formula & space group & system & functional & ionization potential [eV] \\
\hline
(010)-oriented Mg$_{4}$MnTaN$_{6}$ surface & Cm & - & r2SCAN & 3.60 \\
HgBeTe₂(112) slab & P4̄m2 & - & r²SCAN+rVV10 & 5.22 \\
(112)-oriented orthorhombic perovskite YScO$_{3}$ surface & - & - & r2SCAN & 6.41 \\
(01$\bar{1}$2)-oriented Lu$_{2}$W$_{3}$O$_{12}$ surface & R$\bar{3}$c & - & r2SCAN & 8.36 \\
(001)-oriented CsW$_{2}$O$_{6}$F surface & C2 & - & r²SCAN+rVV10 & 6.89 \\
(010)-oriented ZnReSiO$_{2}$N$_{2}$ surface & Cm & - & PBEsol & 5.32 \\
CuHgSiPS2 & C2221 & (010) surface & r2SCAN & 5.37 \\
KSn2I4Br & I4/mcm & (101) surface & r2SCAN & 6.06 \\